Simulation summary

We ran MACE-MPA-0 (machine-learned potential) on MoGeSi [I4mm] and found that its V/N is 14 Å3/atom.